{"compound": "Li4CaPbTa4O14", "space_group": "Cmmm", "method": "HSE06", "remark": "doubtful: it includes the strain energy of another functional's geometry", "energy of mixing ΔE_mix (reference states: Li2PbTa2O7 and Li2CaTa2O7, both in space group I4/mmm) [meV/atom]": 2.174}